Simulation summary

When the C-O pair (C_Si–O_i) in α-quartz silica (charge +1, spin 1/2, about C1 symmetry, nucleus: Si with 4 O at 1.59 to 1.71 Å, 2.44 Å from the atom with the most spin) is calculated with r2SCAN on HSE06 geometries (remark: the isotropic part lacks core polarization), the ²⁹Si isotropic hf coupling (A_xx + A_yy + A_zz)/3 is 10.8 MHz and the ²⁹Si anisotropic hyperfine parameter b (with A∥ = a + 2b) is -0.60 MHz.